SnGe3Si12 (P1) by HSE06@PBE => computed largest gap near EF 0.849 eV, computed HOMO-LUMO energy gap ΔEHL 0.849 eV
LiOH (P4/nmm), sheet, 3 layers by HSE06@PBE => VBM depth below vacuum 6.39 eV
Mg4ZnO5, (100) film, about 13 Å thick ({211} on the underlying cubic axes) by PBE+D3(BJ) => VBM depth below vacuum 4.27 eV
titanium nickel silicide TiNiSi2, (001)-oriented slab, thickness ≈ 10 Å, indices referred to the ordered cell, Zr substituted for the outermost Ti by PBEsol => average nearest-neighbour interatomic distance 2.349 Å, separation of the outermost nuclei along the surface normal 8.190 Å, minimum distance d_min from a substitution site to any atom in the rest of the slab 2.592 Å